Simulation summary

## Cs2HgGeSe4 [I-42m], -3.6% uniaxial strain along [110], other dimensions held
r2SCAN meta-GGA results
static dielectric constant: 9.4

## tetragonal Na$_2$MgSiSe$_4$ [I$\bar{4}$2m], in the unit cell of Na$_2$CdSiSe$_4$
DFT (PBEsol) results
static dielectric constant: 13.9

## Mg3N2 [P63/mmc]
r2SCAN+D3(BJ) results
static dielectric constant: 12.8

## Au3Br3Cs3KRb2 [Cm]
r2SCAN meta-GGA results
static dielectric constant: 5.6

## tetragonal ZnAlBO$_4$ [I$\bar{4}$], +0.8% equibiaxial strain in (001)
DFT (PBEsol) results
static dielectric constant: 7.2

## CdSiF6 [R-3]
r2SCAN meta-GGA results
static dielectric constant: 5.3

## rhombohedral MgLu$_2$SnO$_6$ [R$\bar{3}$]
r2SCAN+D3(BJ) results
static dielectric constant: 12.5

## rhombohedral SrIn$_2$PbCl$_6$ [R3], in the unit cell of CaIn$_2$PbCl$_6$
r2SCAN meta-GGA results
static dielectric constant: 16.6

## layered hexagonal MgMoN$_2$, +4.5% equibiaxial strain in (10$\bar{1}$0), other strain components zero
DFT (PBEsol) results
static dielectric constant: 18.5

## SrCaO4 [P2/c]
DFT (PBEsol) results
static dielectric constant: 9.1

## hexagonal Ac$_2$O$_3$, external pressure of 8 GPa
DFT (PBEsol) results
static dielectric constant: 19.6

## rhombohedral KZnSH [R$\bar{3}$m]
r2SCAN meta-GGA results
static dielectric constant: 7.5

## monoclinic Cu$_2$InAlO$_4$ [P2/m]
DFT (PBEsol) results
remark: doubtful
static dielectric constant: 9.7

## orthorhombic Bi$_2$GeO$_5$ [Cmc2$_1$], +0.75% equibiaxial strain in (100)
r2SCAN meta-GGA results
static dielectric constant: 32.2

## cubic CuBC$_4$N$_4$ [P$\bar{4}$3m], -1.6% equibiaxial strain in (001)
r2SCAN meta-GGA results
static dielectric constant: 3.3

## triclinic LaTeO$_3$F [P$\bar{1}$], +1% [100] uniaxial strain, lateral dimensions fixed
DFT (PBEsol) results
static dielectric constant: 9.4

## monoclinic Rb$_4$PdPtSe$_4$ [C2/m]
r2SCAN meta-GGA results
static dielectric constant: 8.8

## tetragonal Ca$_4$BiTe$_2$Br [I4/mmm]
DFT (PBEsol) results
remark: doubtful
static dielectric constant: 14.7

## trigonal ZnS [P3m1], +2% equibiaxial strain in (11$\bar{2}$0), other strain components zero
r2SCAN meta-GGA results
static dielectric constant: 9.0
experiment: unstrained ZnS (sphalerite, F-43m): static permittivity 8.3 (mineral)

## SrCa2As2 [P-3m1], -1.2% biaxial strain in the (0001) plane
DFT (PBEsol) results
static dielectric constant: 14.3

## cubic K$_2$TiTeO$_6$ [Fm$\bar{3}$m]
LDA+U results
static dielectric constant: 29.7

## monoclinic NaLi$_3$Sr$_2$Te$_4$ [Cm]
DFT (PBEsol) results
static dielectric constant: 10.0

## AgLaO2 [P63/mmc]
r2SCAN+D4 results
static dielectric constant: 28.5

## half-Heusler VCoSn [F-43m]
DFT (PBEsol) results
remark: doubtful
static dielectric constant: 47.9

## trigonal ZrTi$_2$Pt$_3$Si$_3$ [P3m1], +1% equibiaxial strain in (0001)
DFT (PBEsol) results
static dielectric constant: 22.6

## Cs2CoS2F [P-3m1], +2.25% uniaxial strain along [0001]
DFT (PBEsol) results
remark: doubtful
static dielectric constant: 14.0

## rhombohedral RbScTe$_2$ [R$\bar{3}$m]
DFT (PBEsol) results
remark: doubtful
static dielectric constant: 16.1

## In2Al5As7 [R3m]
DFT (PBEsol) results
remark: doubtful
static dielectric constant: 13.0

## monoclinic K$_2$Na$_2$ZrS$_3$Se [Cm]
r2SCAN meta-GGA results
remark: doubtful: the cells may differ in a second way, such as a distortion that only some of them made, so their differences needn't come from the stated change
static dielectric constant: 5.0

## LaTe2 [C2/m], -0.75% uniaxial strain along [100]
r2SCAN meta-GGA results
remark: doubtful
static dielectric constant: 23.5

## orthorhombic MgZn$_4$Se$_4$Te [Imm2]
DFT (PBEsol) results
remark: doubtful
static dielectric constant: 10.0

## rhombohedral Na$_2$LaO$_6$I [R$\bar{3}$], +2% equibiaxial strain in (11$\bar{2}$0)
DFT (PBEsol) results
static dielectric constant: 24.9